Simulation summary

compound	space group	case	method	result
monoclinic Cd2SnCuSe4	C2/m	at 12 GPa	GGA-PBEsol	mean atomic volume 19.2 Å3/atom
cubic ZnCuAs	F-43m	+1% (001) biaxial strain	GGA-PBE	density of states within about 0.2 eV of the Fermi energy 0.114 states/eV per atom; strain energy 0.795 meV/atom; avg. in-plane stress (+ = tension) 0.563 GPa